DFT results

Formula & Symmetry & Case & Method & V/N [Å^3/atom] \\
\hline
VMoP2 & Pmm2 & 3 + 3 superlattice & PBEsol & 13.5 \\